Computed values

We ran r²SCAN+SOC on electrons in SnGe2O6 (space group C2/c) and found that its Seebeck coefficient S at T = 300 K and doping concentration 1e+18 cm⁻³ is -357 μV K⁻¹, its Seebeck coefficient S at T = 300 K and doping concentration 1e+19 cm⁻³ is -172 μV K⁻¹ and its Seebeck coefficient S at T = 300 K and doping concentration 1e+20 cm⁻³ is -49 μV K⁻¹. When RuSn2 (space group I4/mcm) is calculated with r2SCAN meta-GGA, the superconducting energy gap is 0.11 meV, the London penetration length is 43 nm, the SC coherence length (ξ) is 850 nm, the renormalized Sommerfeld coefficient γ$_0$(1 + λ$_{ep}$) is 5.6 mJ/(K² mol of formula units), the electronic density of states N(E$_F$) for both spin directions is 0.53 per eV per atom and the ω$_p$ is 5.5 eV. When holes in Mg2ZnN2 (space group C2/m) is calculated with HSE06+SOC, the maximum PF/τ at 300 K is 38 ×10¹⁰ W/(m K² s), the maximum PF/τ at 600 K is 48 ×10¹⁰ W/(m K² s) and the maximum PF/τ at 900 K is 45 ×10¹⁰ W/(m K² s). We ran r2SCAN meta-GGA on SrSi$_6$N$_8$ (space group No. 44) (temp. 300 K) and found that its median mean free path of heat-carrying phonons is 23 nm, its v$_{median}$ of heat-carrying phonons is 4.0 km/s and its τ$_{median}$ of heat-conducting phonons is 5.6 ps. When GeP (space group No. 160) (temp. 600 K) is calculated with r²SCAN+rVV10, the median v$_g$ (heat carriers, lowest-κ direction) is 1.4 km/s and the median relaxation time of heat-carrying phonons along the lowest-κ direction is 72 ps. When YFeSbO$_6$ (space group No. 149) is calculated with r²SCAN+U and PBEsol+U, the elastic constant C$_{11}$ is 273 GPa, the elastic constant C$_{12}$ is 133 GPa, the elastic constant C$_{13}$ is 100 GPa, the elastic constant C$_{33}$ is 187 GPa, the elastic constant C$_{44}$ is 75.1 GPa and the elastic constant C$_{15}$ is 26.6 GPa. When electrons in C$_6$H$_{12}$MgO$_{14}$P$_2$ (space group No. 2) is calculated with r²SCAN+SOC, the maximum PF/τ at 300 K is 7.1 ×10¹⁰ W/(m K² s), the maximum PF/τ at 600 K is 10 ×10¹⁰ W/(m K² s) and the maximum PF/τ at 900 K is 11 ×10¹⁰ W/(m K² s). When Zr$_5$C$_3$N$_2$ (space group No. 166) is calculated with r2SCAN meta-GGA, the electron-phonon coupling strength is 0.39, the Σλ_ν/λ for the three lowest phonon branches (ν = 1–3) is 9 %, the SC transition temperature (Tc) is 0.61 K, the superconducting Tc from anisotropic theory is 0.61 K, the critical temperature T$_c$ estimated with McMillan's equation is 0.72 K and the Allen-Dynes superconducting critical temperature is 0.73 K. We ran r2SCAN meta-GGA on GaAl$_3$P$_4$ (space group No. 215) (remark: signs depend on the cell's orientation) and found that its lattice contribution to the linear electro-optic coefficient r$_{41}$ is 0.50 pm/V. When NbIrGe (space group No. 62) is calculated with r²SCAN+SOC (remark: The undoped crystal's own electrons and holes change the coefficient by 10 μV/K or more up to 10²¹ per cm³ at 300 K, up to 10²¹ at 600 K and up to 10²¹ at 900 K, and the second set's often at heavier doping and lower temperature too. Those values, of which some even have their sign reversed, hang on the overlap, and on giving electrons and holes the same relaxation time), the intrinsic thermopower at 300 K is 1 μV K⁻¹, the intrinsic thermopower at 600 K is -1 μV K⁻¹ and the intrinsic thermopower at 900 K is -3 μV K⁻¹. We ran r²SCAN+rVV10 on Sr3Al2P4 (space group Pnnm) and found that its rms displacement of Sr along the a axis at 298 K is 0.116 Å, its rms vibrational amplitude of Sr in the b direction at 298 K is 0.096 Å, its rms displacement of Sr along c at 298 K is 0.086 Å, its rms displacement of Al along the a axis at 298 K is 0.092 Å, its rms vibrational amplitude of Al in the b direction at 298 K is 0.082 Å and its rms displacement of Al along c at 298 K is 0.090 Å. We ran r²SCAN+U on Ba2FeInO5 (space group Imma) and found that its average second-order on-site IFC of Ba atoms is 102 N/m, its average second-order on-site IFC of Fe atoms is 354 N/m, its average second-order on-site IFC of In atoms is 253 N/m and its average second-order on-site IFC of O atoms is 151 N/m. When NbIrSn (space group F-43m) is calculated with r2SCAN meta-GGA (remark: signs depend on the cell's orientation), the electronic EO coefficient r$_{41}$^el is -1.49 pm/V. When SrCo$_3$(PO$_4$)$_3$ (space group No. 74) is calculated with r²SCAN+U, the rms displacement of P along the a axis at 298 K is 0.066 Å, the rms vibrational amplitude of P in the b direction at 298 K is 0.063 Å, the rms displacement of P along c at 298 K is 0.063 Å, the rms displacement of O along the a axis at 298 K is 0.086 Å, the rms vibrational amplitude of O in the b direction at 298 K is 0.081 Å and the rms displacement of O along c at 298 K is 0.082 Å. When ZnGaAsS (space group No. 160) is calculated with r2SCAN meta-GGA, the Frohlich constant for electrons is 0.237, the polaron binding energy E$_{pol}$ (electron) is 9.0 meV, the polaron effective mass m*$_p$ (electron) is 0.14 m0, the valence-band Fröhlich constant is 0.428, the polaron binding energy for holes is 16 meV and the effective mass of the hole polaron is 0.45 m0. We ran r²SCAN+U on MgNiSi$_2$O$_6$ (space group No. 15) and found that its formation energy is -2.76 eV atom⁻¹.